DFT results

Compound  System  Functional  Remark  DOS near EF (about ±0.2 eV) [states/eV per atom]
SrPdZnSn₂  thin (100)-oriented layer, approximately 9 Å thick, indexed in the ordered unit cell, with Pt on the outermost Pd sites  HSE12s+SOC  doubtful  0.466